Calculated properties

| compound | system | method | remark | intrinsic E$_{c}$ from the steepest slope of the path (forward) [MV/cm] | E$_{c}$,int from the path's maximum slope, backward direction [MV/cm] |
|---|---|---|---|---|---|
| polar orthorhombic (Pca21) ZrO$_{2}$ with C on 1.56% of the anion sites and compensating vacancies on 1.56% of the O sites | unstressed, Zr$_{32}$CO$_{62}$ simulation cell, uniform polarization switching through a tetragonal intermediate structure | DFT (r2SCAN) | the same calculation in r2SCAN+rVV10 missed its lab check; real films switch at far lower fields | 5.9 | 5.9 |